Simulation summary

We ran RPBE//rev-vdW-DF2 on CH₃CHI* on Rh(111) bearing 2.5 pre-adsorbed N,N′-dimethylacetamidinate (Me-amd) ligands per nm² (1.57 nm² cell, Me-amd: N,N'-dimethylacetamidinate) (remark: the same calculation in rev-vdW-DF2 missed its lab check on clean surfaces) and found that its formation energy referenced to gas-phase CH₄, HI and H₂ is 3.78 eV.

When a Zn atom (bonded to 5 O; 3.04 Å from the defect) at an O vacancy holding two H (charge +2; as one H on metal and a hydroxyl; the missing O was bonded to 1 In and 3 Zn; nearest metals In at 1.9 Å, Zn at 2.2 Å, Zn at 2.2 Å, Zn at 2.3 Å and In at 3.3 Å) in amorphous In-Zn oxide (In:Zn = 1:3) is calculated with r2SCAN (remark: not checked against measurements; a learned potential made the glass; without the cell's charged background, about 0.2 eV higher per unit of positive charge; with the core hole its sign may differ), the initial-state ΔBE(Zn 1s) vs. the Zn mean in the defect-free film is -0.10 eV and the initial-state zinc 1s core-electron binding energy minus that of the same atom without the defect is 0.05 eV.

When a V_O-Nb_Zr pair in monoclinic ZrO₂ (charge +2, spin 1/2, on the O site with 3 Zr at a mean 2.09 Å, about C1 symmetry, nucleus: O with 2 Zr at 2.04 to 2.15 Å and 1 Nb at 2.10 Å, 2.1 Å from the atom with the most spin) is calculated with r2SCAN on HSE06 geometries, the ¹⁷O NQCC is 2.02 MHz and the spin density integrated over the atom's Voronoi cell is 0.043 electrons.

When a Cᵢ center in TiAlN₂ (space group #141) (metastable kick-out configuration, C on an N site with that N pushed out, coordinated by 3 Al and 3 Ti, N relaxed off-lattice, 0.04 Å from nearest ideal N site) is calculated with RPBE on rescaled r2SCAN geometries (remark: not checked against measurements), the relative energy above the r2SCAN lowest-energy site, where C has 1 N nearest neighbors and host N atoms are relaxed off their lattice sites, no ZPE is 0.15 eV.